According to PBEsol, the band of the C-C stretch of CH3 bonded to C (mixed with the N-C stretch of CH2 bonded to C and N; rock of CH3 bonded to C; the lower in wavenumber of 2 such; one mode per cell) at the reacting site before the step O-Hf(NEtMe)(OH)2* + H2O → O-Hf(OH)3* + HNEtMe (earlier: Hf(NEtMe)4 binds at O-H and loses NEtMe as HNEtMe, then H2O replaces the grafted group's NEtMe with OH, releasing HNEtMe (twice)) on hydroxylated α-cristobalite SiO₂(101) (single silanols, 4.9 OH/nm²) (A_cell = 1.6 nm²) (remark: not checked against measurements; rough, from few k-points) has an IR band intensity per simulation cell (sum over both field directions parallel to the surface) of 6.4 km/mol.